Formula  Space group  Method  Result
AgCu5Sn2  Pmm2  TPSS  density of electronic states g(E) within roughly 0.2 eV on either side of the Fermi level 0.249 states/eV per atom
Ni$_{5}$Co$_{2}$Sn  I4/mmm  HSE06  density of electronic states g(E) within roughly 0.2 eV on either side of the Fermi level 0.374 states/eV per atom; spin polarization near the Fermi level -35.58 %; maximum local spin moment 2.224 μB
Hf$_{3}$S$_{2}$Te$_{4}$  P3m1  r²SCAN+rVV10  density of electronic states g(E) within roughly 0.2 eV on either side of the Fermi level 0.140 states/eV per atom
YFeC$_{2}$  P4/nmm  OFR2  density of electronic states g(E) within roughly 0.2 eV on either side of the Fermi level 0.450 states/eV per atom; spin polarization near the Fermi level -48.52 %; maximum local spin moment 1.055 μB
Ta$_{3}$SiC  Cmcm  SOGGA11  density of electronic states g(E) within roughly 0.2 eV on either side of the Fermi level 0.427 states/eV per atom
La$_{3}$Co$_{2}$NiSn$_{3}$  P-62m  r2SCAN  density of electronic states g(E) within roughly 0.2 eV on either side of the Fermi level 0.643 states/eV per atom; isotropic shear modulus μ (Hill approximation) 41.86 GPa; aggregate Young's modulus Y (VRH) 108.4 GPa; C$_{11}$ 133.1 GPa; C$_{12}$ 57.12 GPa; C$_{13}$ 67.85 GPa
WVTe$_{4}$  Cmm2  rev-vdW-DF2  density of electronic states g(E) within roughly 0.2 eV on either side of the Fermi level 0.650 states/eV per atom
ordered Zr$_{0.75}$Ti$_{0.25}$As  P3m1  optB88-vdW  density of electronic states g(E) within roughly 0.2 eV on either side of the Fermi level 0.378 states/eV per atom